At the hybrid DFT (HSE06) level, SnRh$_4$Y$_2$Mg$_2$Si$_3$ (Cm) shows a density of states N(E) averaged over approximately E$_F$ ± 0.4 eV of 0.350 states/eV per atom.

According to HSEsol, Zn$_2$Pd$_8$P (P4/mmm) has a density of states N(E) averaged over approximately E$_F$ ± 0.4 eV of 0.409 states/eV per atom.

At the WC level, Ir$_6$WMn (P-6m2) (remark: not the ground state) shows a density of states N(E) averaged over approximately E$_F$ ± 0.4 eV of 0.767 states/eV per atom, a spin polarization around the Fermi energy of 40.07 % and a largest on-site spin moment of 2.696 Bohr magnetons.

At the DFT (r2SCAN) level, V2RhPt5 (Pbam) (remark: doubtful) shows a density of states N(E) averaged over approximately E$_F$ ± 0.4 eV of 0.918 states/eV per atom, a spin polarization around the Fermi energy of 55.45 % and a largest on-site spin moment of 1.637 Bohr magnetons.

At the SOGGA level, Sn$_7$GaSi$_6$Ge$_{10}$ (P1) (mid pair) (remark: doubtful) shows a density of states N(E) averaged over approximately E$_F$ ± 0.4 eV of 0.127 states/eV per atom.

According to r²SCAN+SOC, Ir$_{Pt}$ (next to 3 Pt and 3 Te) in mitrofanovite Pt$_3$Te$_4$ (1/12 substitution) has a density of states N(E) averaged over approximately E$_F$ ± 0.4 eV of 0.347 states/eV per atom.

At the DFT (r2SCAN) level, Ga$_{In}$ (7-fold site) in In$_7$Au$_2$Sr$_3$ (C2/m) (1/21 substitution) shows a density of states N(E) averaged over approximately E$_F$ ± 0.4 eV of 0.391 states/eV per atom.

At the r²SCAN+rVV10 level, Fe$_{Al}$ in MoSi2-type AlAu$_2$ (I4/mmm) (1/9 substitution) shows a density of states N(E) averaged over approximately E$_F$ ± 0.4 eV of 0.248 states/eV per atom, a spin polarization around the Fermi energy of -7.52 %, a total spin magnetic moment of the cell of 3.679 Bohr magnetons and a largest on-site spin moment of 3.368 Bohr magnetons.

According to HSEsol, W$_{Nb}$ in Nb$_4$Sr$_3$O$_{12}$ (Im-3) (1/8 substitution) has a density of states N(E) averaged over approximately E$_F$ ± 0.4 eV of 0.165 states/eV per atom.

According to DFT (r2SCAN), GaAuPd$_2$Sc$_4$ (R-3m) has a density of states N(E) averaged over approximately E$_F$ ± 0.4 eV of 0.648 states/eV per atom.

According to HSEsol, Sc2AlSi2 (P4/mbm) has a density of states N(E) averaged over approximately E$_F$ ± 0.4 eV of 0.270 states/eV per atom.

According to r²SCAN+rVV10, neutral O$_{i}$ in Mo$_3$TiS$_7$Te (P3m1) (36-site supercell) (remark: doubtful: the average over energy may be far from the value at the Fermi level itself, and can even change the other way) has a density of states N(E) averaged over approximately E$_F$ ± 0.4 eV of 0.142 states/eV per atom.

According to DFT (r2SCAN), substitutional vanadium on the chromium site in CrLa$_2$CaO$_6$ (R-3) (1/4 substitution) (remark: doubtful: the cells may differ in a second way, such as a distortion that only some of them made, so their differences needn't come from the stated change) has a density of states N(E) averaged over approximately E$_F$ ± 0.4 eV of 0.163 states/eV per atom.

At the hybrid DFT (HSE06) level, Ga$_2$PdRhSc$_4$ (R-3m) shows a density of states N(E) averaged over approximately E$_F$ ± 0.4 eV of 0.453 states/eV per atom.

At the DFT (PBEsol) level, Fe substituting for V in V2GaC (P63/mmc) (6.25% Fe) shows a density of states N(E) averaged over approximately E$_F$ ± 0.4 eV of 0.602 states/eV per atom, a spin polarization around the Fermi energy of -0.44 % and a largest on-site spin moment of 0.933 Bohr magnetons.

According to rVV10, ordered PtSe$_{1.6}$Te$_{0.4}$ (P-3m1) has a density of states N(E) averaged over approximately E$_F$ ± 0.4 eV of 0.342 states/eV per atom.

At the MVS level, rock-salt CoO (Fm-3m) shows a density of states N(E) averaged over approximately E$_F$ ± 0.4 eV of 1.224 states/eV per atom, a spin polarization around the Fermi energy of -99.34 % and a largest on-site spin moment of 2.720 Bohr magnetons. As measured, it has an ordered moment of 3.8 μB (for Co, bulk).

At the DFT (r2SCAN) level, a neutral Fe-on-Mn antisite in MnFeGa2 (P4/mmm) (32-atom cell) shows a density of states N(E) averaged over approximately E$_F$ ± 0.4 eV of 0.478 states/eV per atom, a spin polarization around the Fermi energy of -17.78 %, a total spin magnetic moment of the cell of 45.37 Bohr magnetons and a largest on-site spin moment of 3.414 Bohr magnetons.

At the DFT (PBEsol) level, Si$_{Ge}$ (9-fold site) in Y$_5$Ge$_6$ (Cmmm) (1/18 substitution) shows a density of states N(E) averaged over approximately E$_F$ ± 0.4 eV of 0.442 states/eV per atom.

At the hybrid DFT (HSE06) level, neutral V$_{Y}$ in ZrYN$_2$ (P4/mmm) (32-site supercell) shows a density of states N(E) averaged over approximately E$_F$ ± 0.4 eV of 0.150 states/eV per atom.

At the r²SCAN+D3(BJ)-ATM level, In$_5$CaO$_8$ (F-43m) shows a density of states N(E) averaged over approximately E$_F$ ± 0.4 eV of 0.101 states/eV per atom.

At the hybrid DFT (HSE06) level, O substituting for C in V3C (Cmcm) (1 in 6) shows a density of states N(E) averaged over approximately E$_F$ ± 0.4 eV of 0.321 states/eV per atom.

According to DFT (r2SCAN), neutral V$_{Mg}$ (next to 8 Mg) in D03 YMg$_3$ (32-site supercell) has a density of states N(E) averaged over approximately E$_F$ ± 0.4 eV of 0.480 states/eV per atom.

According to rVV10, neutral V$_{S}$ (site 8 of 8) in WNbTa$_2$S$_8$ (P3m1) (48-site supercell) has a density of states N(E) averaged over approximately E$_F$ ± 0.4 eV of 0.564 states/eV per atom.